Calculated properties

| Crystal | Symmetry | Method | Result |
|---|---|---|---|
| ZrRuSb | F-43m, cubic | DFT (r2SCAN) | mean on site force constant (Zr) 114 N/m; mean on site force constant (Ru) 135 N/m; mean on site force constant (Sb) 136 N/m |
| Sn5Se6 | C2/m, monoclinic | r2SCAN+rVV10 | mean on site force constant (Sn) 60 N/m; mean on site force constant (Se) 54 N/m |